| compound | symmetry | system | functional | remark | result |
|---|---|---|---|---|---|
| Mg₅CdHfO₈ | Immm, orthorhombic | - | MACE-MPA-0 (machine-learned potential) | - | transverse speed of sound in a polycrystal 3.653 km/s; elastic Debye temperature 536.3 K |
| Cs₂CaCd₂S₄ | C2/m, monoclinic | +2.4% uniaxial strain along [100], other dimensions held | PBEsol | - | static permittivity 13.3 |
| MnTiF6 | R-3 | - | AM05 | - | volume 14.6 Å³/atom |
| Hf₂GaP | Cmcm, orthorhombic | - | HSE06 | - | volume 18.3 Å³/atom |
| AlInF4 | C2/c | - | LDA | - | energy of formation -3.12 eV/atom |
| Ta₄ZrNbC₂N₄ | Cm, monoclinic | - | PBEsol | - | bulk modulus 285 GPa |
| In₂Ni₂BiSb | P4̄m2, tetragonal | - | HSE06 | - | theoretical band gap 0.00 eV |
| Zn3Se2Te | P3m1 | - | rVV10 | doubtful: it includes the strain energy of another functional's geometry | energy of formation -0.56 eV/atom |
| V₂Pd | P4/nmm, tetragonal | - | r2SCAN | - | energy of formation -0.20 eV/atom |
| KMgAgTe2 | I-4m2 | - | PET-OMAD-S+D3(BJ) (machine-learned potential) | - | lowest optical phonon at the zone centre (negative if imaginary) 55.48 cm⁻¹; mean lattice thermal conductivity at 300 K 0.777 W/(m K); lattice thermal conductivity across the c axis at 300 K 0.868 W/(m K); lattice thermal conductivity along the c axis at 300 K 0.593 W/(m K); mean lattice thermal conductivity at 300 K with a single isotope of each element 0.791 W/(m K) |
| Cs₂SiF₆ | Fm3̄m, cubic | - | r2SCAN | - | lowest optical phonon at the zone centre (negative if imaginary) 67.60 cm⁻¹ |
| Li₂LaInO₄ | I4̄2m, tetragonal | - | GAM | - | elastic Debye temperature 336.8 K |
| Mg2Pb3S5 | R-3m | +2% uniaxial strain along [1-100], other dimensions held | HSE06 | - | theoretical smallest direct gap 1.382 eV; energy relative to the unstrained cell 2.668 meV/atom; uniaxial stress, positive in tension 1.827 GPa |
| MgPt₂Al | I4/mmm, tetragonal | - | r2SCAN | - | lowest optical phonon at the zone centre (negative if imaginary) 70.77 cm⁻¹ |
| NaSe | P6₃/mmc, hexagonal | - | PBEsol | - | lowest optical phonon at the zone centre (negative if imaginary) 42.20 cm⁻¹ |
| CsNaPH | P3m1 | at 1 GPa | PBEsol | without LO-TO splitting | top optical phonon 2162 cm-1 |